Calculated properties

Crystal & System & Theory & Remark & Result \\
\hline
interstitial oxygen near the interface between amorphous HfO₂ and the underlying amorphous InGaZn₄O₇ & depth 0.1 Å in amorphous InGaZn₄O₇ measured from interface 2, 2 O bonds in the +2 charge state, 1 Ga + 1 Hf + 1 Zn bonds in the -2 charge state & DFT-HSE06 & one site in one model; this method missed its lab check & isotropic O-17 hyperfine coupling of the atom with the most spin (charge state +1) -48.2 MHz \\
indium vacancy with 3 incorporated hydrogen atoms near the interface of amorphous HfO₂ on amorphous In₂O₃ & in the amorphous In₂O₃, 3.0 Å away from interface 1 & DFT-HSE06 & one site in one model; this method missed its lab check & isotropic O-17 hyperfine coupling of the atom with the most spin (charge state +3) -31.2 MHz \\